{"compound": "a-In-Zn-O (cation ratio In:Zn = 1:2)", "system": "O atom (bonded to 1 In and 3 Zn; 3.32 Å from the defect) at an O vacancy holding two H (charge +2; as one H on metal and a hydroxyl; the missing O was bonded to 2 In and 2 Zn; nearest metals Zn at 1.9 Å, In at 2.4 Å, Zn at 2.7 Å, In at 2.7 Å and Zn at 3.1 Å)", "method": "r²SCAN", "remark": "not checked against measurements; a learned potential made the glass; without the cell's charged background, about 0.2 eV higher per unit of positive charge; with the core hole its sign may differ", "initial-state O 1s binding-energy shift (relative to its element's mean in the defect-free film) [eV]": -0.01, "initial-state O 1s binding-energy shift (relative to the same atom without the defect) [eV]": -0.02}
{"compound": "amorphous 3:2:1 indium-gallium-zinc oxide", "system": "O atom (neighbours Ga at 1.85 Å (which has 5 O), In at 2.09 Å (5 O), In at 2.12 Å (4 O); 2.53 Å from the defect) at an O vacancy holding one H (charge +1; as H on metal; the missing O was bonded to 2 In, 1 Ga and 1 Zn; nearest metals In at 2.0 Å, In at 2.1 Å, Ga at 2.7 Å, Zn at 2.9 Å and Zn at 3.0 Å)", "method": "r²SCAN", "remark": "not checked against measurements; a learned potential made the glass; without the cell's charged background, about 0.2 eV higher per unit of positive charge; with the core hole its sign may differ", "initial-state O 1s binding-energy shift (relative to its element's mean in the defect-free film) [eV]": -0.19, "initial-state O 1s binding-energy shift (relative to the same atom without the defect) [eV]": -0.49}
{"compound": "amorphous In2O3", "system": "O atom (bonded to 4 In; 2.84 Å from the defect) at an O vacancy (charge +2; the missing O was bonded to 4 In; nearest metals In at 2.1 Å, In at 2.3 Å, In at 2.6 Å, In at 2.7 Å and In at 3.3 Å)", "method": "r²SCAN", "remark": "not checked against measurements; a learned potential made the glass; without the cell's charged background, about 0.2 eV higher per unit of positive charge; with the core hole its sign may differ", "initial-state O 1s binding-energy shift (relative to its element's mean in the defect-free film) [eV]": 0.20, "initial-state O 1s binding-energy shift (relative to the same atom without the defect) [eV]": 0.20}
{"compound": "amorphous 2:1:2 indium-gallium-zinc oxide", "system": "O atom (bonded to 3 In and 1 Zn; 3.31 Å from the defect) at an O vacancy (charge +2; the missing O was bonded to 2 In, 1 Ga and 1 Zn; nearest metals Ga at 2.1 Å, Zn at 2.4 Å, In at 2.4 Å, In at 2.7 Å and Ga at 3.0 Å)", "method": "r²SCAN", "remark": "not checked against measurements; a learned potential made the glass; includes a lasting rearrangement of the glass; without the cell's charged background, about 0.2 eV higher per unit of positive charge; with the core hole its sign may differ", "initial-state O 1s binding-energy shift (relative to its element's mean in the defect-free film) [eV]": 0.32, "initial-state O 1s binding-energy shift (relative to the same atom without the defect) [eV]": -0.04}
{"compound": "amorphous 1:4:1 indium-gallium-zinc oxide", "system": "O atom (bonded to 3 Ga; 3.51 Å from the defect) at interstitial H (charge -1; as a hydroxyl; nearest metals Ga at 2.3 Å, Ga at 2.4 Å, Ga at 2.6 Å, Ga at 2.7 Å and Ga at 2.8 Å)", "method": "r²SCAN", "remark": "not checked against measurements; a learned potential made the glass; metals trap two of the electrons, and in HSE06 such forms are almost never as stable as charge +1; includes a lasting rearrangement of the glass; without the cell's charged background, about 0.2 eV higher per unit of positive charge; with the core hole its sign may differ", "initial-state O 1s binding-energy shift (relative to its element's mean in the defect-free film) [eV]": -0.21, "initial-state O 1s binding-energy shift (relative to the same atom without the defect) [eV]": 0.22}
{"compound": "amorphous 2:3:1 indium-gallium-zinc oxide", "system": "O atom (bonded to 2 In and 1 Ga; 3.02 Å from the defect) at an O vacancy holding one H (charge -1; as H on metal; the missing O was bonded to 1 In, 1 Ga and 1 Zn; nearest metals In at 1.8 Å, Zn at 2.1 Å, Ga at 2.3 Å, In at 3.2 Å and In at 3.3 Å)", "method": "r²SCAN", "remark": "not checked against measurements; a learned potential made the glass; it may ionize in a larger cell; metals trap two of the electrons, and in HSE06 such forms are almost never as stable as charge +1; includes a lasting rearrangement of the glass; without the cell's charged background, about 0.2 eV higher per unit of positive charge; with the core hole its sign may differ", "initial-state O 1s binding-energy shift (relative to its element's mean in the defect-free film) [eV]": -0.06, "initial-state O 1s binding-energy shift (relative to the same atom without the defect) [eV]": -0.10}
{"compound": "amorphous In-Ga oxide (In:Ga = 1:2)", "system": "O atom (bonded to 2 In and 2 Ga; 3.08 Å from the defect) at an O vacancy (charge 0; the missing O was bonded to 1 In and 2 Ga; nearest metals In at 1.7 Å, Ga at 1.8 Å, Ga at 2.8 Å, Ga at 3.1 Å and In at 3.3 Å)", "method": "r²SCAN", "remark": "not checked against measurements; a learned potential made the glass; includes a lasting rearrangement of the glass; with the core hole its sign may differ", "initial-state O 1s binding-energy shift (relative to its element's mean in the defect-free film) [eV]": 0.21, "initial-state O 1s binding-energy shift (relative to the same atom without the defect) [eV]": -0.20}
{"compound": "a-In-Ga-O (cation ratio In:Ga = 3:1)", "system": "O atom (bonded to 2 In and 1 Ga; to 2 In and 2 Ga without the defect; 3.22 Å from the defect) at an O vacancy (charge +2; the missing O was bonded to 3 In; nearest metals In at 2.2 Å, In at 2.3 Å, In at 2.4 Å, Ga at 3.6 Å and Ga at 3.8 Å)", "method": "r²SCAN", "remark": "not checked against measurements; a learned potential made the glass; includes a lasting rearrangement of the glass; without the cell's charged background, about 0.2 eV higher per unit of positive charge; with the core hole its sign may differ", "initial-state O 1s binding-energy shift (relative to its element's mean in the defect-free film) [eV]": 0.82, "initial-state O 1s binding-energy shift (relative to the same atom without the defect) [eV]": 0.28}